Computed values

With HSE06+D3, we obtain for Ba3PbO4 [Amm2] (remark: doubtful: the cell and its end members may not have kept one structure) a PbO–BaO mixing energy (Pbcm endmembers as reference) of -29.57 meV/atom.